Simulation summary

interstitial H near the interface of SiO2 on Si0.75Ge0.25(110) strained to Si, 2.2 Å into the Si0.75Ge0.25 from interface 1, bonded to 2 Si at charge +1, bonded to 1 Si at charge -1 by HISS (remark: one site in one model; the same calculation in HSE06 missed its lab check) → E(+1/0) − EV, with EV of Si0.75Ge0.25 0.52 eV, E(0/-1) − EV, with EV of Si0.75Ge0.25 0.98 eV
Ti substituting for Si near the interface of HfO2/SiO2 on Si0.75Ge0.25(001) pseudomorphically strained to Si, 3.2 Å into Si0.75Ge0.25 from interface 1 (top (001) face of Si0.75Ge0.25, in contact with SiO2) by HISS (remark: one site in one model) → E(0/-1) − EV, with EV of Si0.75Ge0.25 0.50 eV